crystal, system, theory, remark, p/NA
SiGe (F-43m) with Ga on 3.12% of the Si sites (7.3×10²⁰ cm⁻³), "ordered alloy, periodic array of neutral dopants, at the undoped r2SCAN lattice, no spin-orbit coupling", LAK on r²SCAN geometries, not checked against measurements, 1
GaN (P63mc) with Be on 6.25% of the Ga sites (2.7×10²¹ cm⁻³), "periodic array of neutral dopants, at the undoped r2SCAN lattice, no spin-orbit coupling", LAK on r²SCAN geometries, not checked against measurements, 1
GaAs (F-43m) with Zn replacing 3.7% of the Ga atoms (8.1×10²⁰ cm⁻³), "neutral dopants in a periodic supercell, undoped r2SCAN lattice parameters, without SOC", TASK on r²SCAN geometries, not checked against measurements, 1
Si3Ge (P-4m2) with Al on 12.5% of the Ge sites (1.5×10²¹ cm⁻³), "ordered alloy, periodic array of neutral dopants, at the undoped r2SCAN lattice, no spin-orbit coupling", TASK on r²SCAN geometries, not checked against measurements, 1
GaAs (F-43m) with Be replacing 3.12% of the Ga atoms (6.9×10²⁰ cm⁻³), "neutral dopants in a periodic supercell, undoped r2SCAN lattice parameters, without SOC", r2SCAN meta-GGA, not checked against measurements, 1
P63mc 4H-SiC with 6.25% B occupancy of the Si sublattice (3.0×10²¹ cm⁻³), "r2SCAN cell dimensions of the dopant-free crystal, periodic neutral dopants, h site 4-fold coordinated by C, local point group 3m, spin-orbit effects excluded", TASK on r²SCAN geometries, "not checked against measurements; another form is close in energy, and other methods may prefer it", 1
"GaN:Be (P63mc, [Be] = 1.2×10²¹ cm⁻³, 2.78% of Ga sites)", "neutral dopants in a periodic supercell, undoped r2SCAN lattice parameters, without SOC", TASK on r²SCAN geometries, not checked against measurements, 1
"GaN:Mg (P63mc, [Mg] = 1.2×10²¹ cm⁻³, 2.78% of Ga sites)", "neutral dopants in a periodic supercell, undoped r2SCAN lattice parameters, without SOC", TASK on r²SCAN geometries, not checked against measurements, 1
SiGe (F-43m) with In replacing 3.7% of the Ge atoms (8.7×10²⁰ cm⁻³), "neutral dopants arranged periodically in an ordered alloy, fixed undoped r2SCAN cell, without spin-orbit interaction", LAK on r²SCAN geometries, not checked against measurements, 1